orthorhombic RuNbO4 (Cmmm), +2% biaxial strain in the (001) plane / SevenNet-0 (machine-learned potential) / energy relative to the unstrained cell: 5.465 meV/atom / mean in-plane stress, positive in tension: 3.738 GPa
rhombohedral Ni2Cu5 (R-3m), +2.4% biaxial strain in the (0001) plane, other dimensions held / SevenNet-0 (machine-learned potential) / energy relative to the unstrained cell: 12.59 meV/atom / mean in-plane stress, positive in tension: 6.923 GPa
monoclinic PdAg2Cu3Sn2 (Pm), +1.5% shear strain between [010] and [001] / PET-OMAD-S (machine-learned potential) / energy relative to the unstrained cell: 0.485 meV/atom / shear stress: 0.648 GPa
tetragonal CoAgCu6 (P4/mmm), -3% biaxial strain in the (001) plane / SevenNet-0 (machine-learned potential) / energy relative to the unstrained cell: 8.380 meV/atom / mean in-plane stress, positive in tension: -3.889 GPa
hexagonal TiS2 (P6_3/mmc), -1.5% uniaxial strain along [0001], other dimensions held / GFN1-xTB (tight binding) (remark: doubtful: it relaxed to a cell whose proportions differ from the given one's by over 8%) / energy relative to the unstrained cell: 1.192 meV/atom / uniaxial stress, positive in tension: -1.561 GPa
monoclinic IrCoGeSi (P2_1), +1% uniaxial strain along [001] / DFT-PBEsol / energy relative to the unstrained cell: 0.333 meV/atom / uniaxial stress, positive in tension: 0.867 GPa
Cu2O (Pn-3m), -1.2% biaxial strain in the (001) plane / AM05 / energy relative to the unstrained cell: 0.292 meV/atom / mean in-plane stress, positive in tension: -0.303 GPa
zincblende SiGe (F-43m), -1% biaxial strain in the (001) plane / DFT-r2SCAN / energy relative to the unstrained cell: 2.239 meV/atom / mean in-plane stress, positive in tension: -1.707 GPa
hexagonal CuFe (P-6m2), -3% biaxial strain in the (10-10) plane, other dimensions held / DFT-PBEsol (remark: doubtful) / energy relative to the unstrained cell: 27.09 meV/atom
Al3NPAs (P3m1), +0.75% uniaxial strain along [0001] / vdW-DF-cx / energy relative to the unstrained cell: 0.455 meV/atom / uniaxial stress, positive in tension: 1.145 GPa
monoclinic Si5GeN8 (Pm), +3% biaxial strain in the (001) plane, other dimensions held / PET-MAD-S 1.6 (machine-learned potential) / energy relative to the unstrained cell: 30.61 meV/atom / mean in-plane stress, positive in tension: 14.51 GPa
1T-HfSe2, -1% biaxial strain in the (0001) plane / DFT (LDA) / energy relative to the unstrained cell: 2.497 meV/atom / mean in-plane stress, positive in tension: -1.457 GPa